Computed values

When the reaction O-H* + HfCl4 → O-HfCl3* + HCl at a full inhibitor layer of 1,3-dimethylimidazol-2-ylidene (bound by IMe + H* → C5H9N2*; 0.7 per nm²) on a-SiO2 with a surface OH coverage of 4.1 per nm² (1.45 nm² periodic slab, gas held at 10 Pa) is calculated with transition-state theory on ωB97M-V//r2SCAN+rVV10 (remark: not checked against measurements; one patch of a glass that a learned potential made; the slab has a lower form; with estimated vibrations), the Arrhenius activation energy of the reaction from the adsorbed state at 250 °C is 0.90 eV, the log k (base 10, k in s⁻¹) for the surface reaction from the adsorbed state at 250 °C is 4.4, the log10 of the backward rate constant (s⁻¹) at 250 °C is 8.9, the Arrhenius activation energy for desorption of the gaseous product at 250 °C is 0.29 eV, the log10 of the desorption rate constant of the gaseous product in s⁻¹ at 250 °C is 12.9 and the log10 of the reactive sticking probability at 250 °C is 0.0.